[r2SCAN+U] CsNiInF6 (cesium nickel indium fluoride) (space group Imma, orthorhombic): compression modulus = 49 GPa
[HSE06 hybrid DFT] LiBePO4 (space group R3, rhombohedral): magnetic moment per atom = 0.0 μB per atom
[r2SCAN+U] KCoPO4·H2O (space group Pc, monoclinic): cell volume per atom = 11 A^3/atom
[r2SCAN meta-GGA] Y2Mn2Co15 (space group P63/mmc): E_f = -0.1 eV/atom
[r2SCAN meta-GGA] Mg2TiPt3 (space group P4/mmm): theoretical density = 12.19 g/cc, energy of cohesion = 5.13 eV/atom, electronic density of states at the Fermi level N(E_F) = 0.36 per eV per atom
[HSE06 hybrid DFT] CdAu2Se2 (space group C222): calculated band-gap energy = 0.7 eV
[r2SCAN meta-GGA] Ra2NdBiO6 (space group C2/m) (remark: 4f moments left out): magnetic moment per atom = 0.0 μB per atom
[r2SCAN meta-GGA] ZrFe4Al8 intermetallic (space group I4/mmm, tetragonal), no spin: cell volume per atom = 14 A^3/atom